Simulation summary

Task: estimate the HSE06 result for Y3Si4 (yttrium silicide) [Cmcm, no. 63].
Answer: DOS near E_F (about ±0.4 eV) 0.286 states/eV per atom

Q: What does r2SCAN-L give for Sn at the As position in Sc4SiAsS2 [P2/m, no. 10] (1 in 4) (remark: doubtful: the average over energy may be far from the value at the Fermi level itself, and can even change the other way)?
A: The DOS near E_F (about ±0.4 eV) is 0.276 states/eV per atom.

Task: estimate the r2SCAN+SOC result for a neutral Zr antisite on the Ti site in Hf3ZrTi2N6 (hafnium zirconium titanium nitride) [P4/mmm, no. 123] (48-atom cell).
Answer: DOS near E_F (about ±0.4 eV) 0.373 states/eV per atom

Task: estimate the HSE06 result for Sn at the Zr position (site 2 of 4) in Zr4NbC2N3 [R3m, no. 160] (25% Sn).
Answer: DOS near E_F (about ±0.4 eV) 0.147 states/eV per atom

Task: estimate the r2SCAN+SOC result for Na at the Zr position in rocksalt ZrC [Fm-3m, no. 225] (1 in 16).
Answer: DOS near E_F (about ±0.4 eV) 0.262 states/eV per atom

Q: What does OFR2 give for Zr substituting for Ti (site 1 of 2) in Ti4MoC5 [R-3m] (25% Zr)?
A: The DOS near E_F (about ±0.4 eV) is 0.275 states/eV per atom.

Q: What does HSE06 give for YPt6Ga intermetallic [P4/mmm, no. 123]?
A: The DOS near E_F (about ±0.4 eV) is 0.488 states/eV per atom.

Task: estimate the SOGGA result for the neutral Co self-interstitial in Co3Te4 (cobalt telluride) [R-3m, no. 166] (28-atom cell).
Answer: DOS near E_F (about ±0.4 eV) 0.934 states/eV per atom, spin polarisation of the electronic states near the Fermi level -29.65 %, cell spin magnetic moment 7.124 Bohr magnetons and highest spin magnetic moment among all atomic sites 0.936 Bohr magnetons

Q: What does optB88-vdW give for Hf2Ta3Si4 [P21/c]?
A: The DOS near E_F (about ±0.4 eV) is 0.348 states/eV per atom.

Q: What does GFN1-xTB (tight binding) give for Br at the Se position (site 7 of 10) in ZrSnPt3Se10 (zirconium tin platinum selenide) [P3m1, no. 156] (1 in 30)?
A: The DOS near E_F (about ±0.4 eV) is 0.403 states/eV per atom.

Q: What does HSE06 give for a neutral Se vacancy (next to 1 In and 3 Ti) in CuTi4InSe8 (copper titanium indium selenide) [I-4m2, no. 119] (28-atom cell)?
A: The DOS near E_F (about ±0.4 eV) is 0.034 states/eV per atom, the spin polarisation of the electronic states near the Fermi level is 89.70 %, the cell spin magnetic moment is 8 Bohr magnetons and the highest spin magnetic moment among all atomic sites is 0.925 Bohr magnetons.

Task: estimate the r2SCAN+rVV10 result for a neutral Mg antisite on the Co site (site 3 of 4) in Mg3HfCo8 intermetallic [P3m1, no. 156] (36-atom cell).
Answer: DOS near E_F (about ±0.4 eV) 0.771 states/eV per atom, spin polarisation of the electronic states near the Fermi level -51.25 %, cell spin magnetic moment 33.82 Bohr magnetons and highest spin magnetic moment among all atomic sites 1.853 Bohr magnetons

Task: estimate the HSE06 result for WFe2Al intermetallic [P4/mmm, no. 123].
Answer: DOS near E_F (about ±0.4 eV) 0.414 states/eV per atom

Q: What does PBEsol give for Ni at the Ir position (8-fold site) in Hf4Ir3Cu intermetallic [I4/mmm, no. 139] (1 in 12)?
A: The DOS near E_F (about ±0.4 eV) is 0.659 states/eV per atom.

Q: What does r2SCAN+rVV10 give for NbW3S4Te4 [Pm, no. 6]?
A: The DOS near E_F (about ±0.4 eV) is 0.372 states/eV per atom.

Task: estimate the PBEsol result for a neutral Ga vacancy (site 1 of 2) in InGa3N2As2 [Cmm2, no. 35] (32-atom cell).
Answer: DOS near E_F (about ±0.4 eV) 0.158 states/eV per atom

Task: estimate the r2SCAN result for SrCa3Pt8 intermetallic [Cm, no. 8].
Answer: DOS near E_F (about ±0.4 eV) 0.537 states/eV per atom

Q: What does PBEsol give for Co3N [P6322]?
A: The DOS near E_F (about ±0.4 eV) is 1.258 states/eV per atom, the spin polarisation of the electronic states near the Fermi level is -42.28 % and the highest spin magnetic moment among all atomic sites is 0.828 Bohr magnetons.

Task: estimate the rMS-RPBEl result for Zn at the Sc position in rocksalt ScSe [Fm-3m, no. 225] (1 in 16).
Answer: DOS near E_F (about ±0.4 eV) 0.557 states/eV per atom

Q: What does r2SCAN+D3(BJ) give for Ag6InGa8 [R-3] (remark: doubtful)?
A: The DOS near E_F (about ±0.4 eV) is 0.257 states/eV per atom.

Q: What does N12 give for the neutral Ga self-interstitial in Ca2AuGa intermetallic [Fm-3m, no. 225] (32-atom cell)?
A: The DOS near E_F (about ±0.4 eV) is 0.569 states/eV per atom.

Task: estimate the r2SCAN result for AgCuIn4 intermetallic [Fmmm, no. 69].
Answer: DOS near E_F (about ±0.4 eV) 0.344 states/eV per atom

Q: What does PBEsol give for a neutral Ni vacancy in WPt6Ni intermetallic [P4/mmm, no. 123] (32-atom cell)?
A: The DOS near E_F (about ±0.4 eV) is 1.000 states/eV per atom, the spin polarisation of the electronic states near the Fermi level is -11.43 % and the highest spin magnetic moment among all atomic sites is 0.694 Bohr magnetons.

Task: estimate the r2SCAN result for Si at the As position in Y4AsSb3 [Cmmm, no. 65] (1 in 4).
Answer: DOS near E_F (about ±0.4 eV) 0.174 states/eV per atom